Simulation summary

crystal, space group, method, result
PtAg₃, Pm3̄m, r2SCAN meta-GGA, logarithmic mean energy of the phonons that couple in r2SCAN 11.8 meV; product of λ and the phonons' mean square energy in r2SCAN 25 meV²
Zr2ReTc3, R-3m, r2SCAN meta-GGA, logarithmic mean energy of the phonons that couple in r2SCAN 13.2 meV; London penetration depth without defects in r2SCAN 65 nm; coherence length without defects in r2SCAN 7 nm; spread of the superconducting gap over the Fermi surface in r2SCAN 32 %; product of λ and the phonons' mean square energy in r2SCAN 436 meV²
Nb12SnGeSb2, Fm-3, r2SCAN meta-GGA, logarithmic mean energy of the phonons that couple in r2SCAN 17.8 meV; London penetration depth without defects in r2SCAN 107 nm; coherence length without defects in r2SCAN 5 nm; spread of the superconducting gap over the Fermi surface in r2SCAN 22 %; product of λ and the phonons' mean square energy in r2SCAN 512 meV²
LiPdH, P-6m2, r2SCAN meta-GGA, logarithmic mean energy of the phonons that couple in r2SCAN 15.8 meV; London penetration depth without defects in r2SCAN 43 nm; coherence length without defects in r2SCAN 1968 nm; product of λ and the phonons' mean square energy in r2SCAN 1037 meV²
NaRh₃B₂, P6/mmm, r2SCAN meta-GGA, logarithmic mean energy of the phonons that couple in r2SCAN 19.8 meV; product of λ and the phonons' mean square energy in r2SCAN 356 meV²; thermodynamic critical field at 0 K 0 mT
PtCuAl2, Fm-3m, r2SCAN meta-GGA, logarithmic mean energy of the phonons that couple in r2SCAN 12.0 meV; London penetration depth without defects in r2SCAN 31 nm; coherence length without defects in r2SCAN 6519 nm; product of λ and the phonons' mean square energy in r2SCAN 144 meV²
Tl₂Bi, P6̄2m, r2SCAN meta-GGA, logarithmic mean energy of the phonons that couple in r2SCAN 3.5 meV; London penetration depth without defects in r2SCAN 91 nm; coherence length without defects in r2SCAN 126 nm; spread of the superconducting gap over the Fermi surface in r2SCAN 29 %; product of λ and the phonons' mean square energy in r2SCAN 24 meV²
SrCd₂Si₂, I4/mmm, r2SCAN meta-GGA, logarithmic mean energy of the phonons that couple in r2SCAN 11.7 meV; London penetration depth without defects in r2SCAN 64 nm; coherence length without defects in r2SCAN 7893 nm; product of λ and the phonons' mean square energy in r2SCAN 117 meV²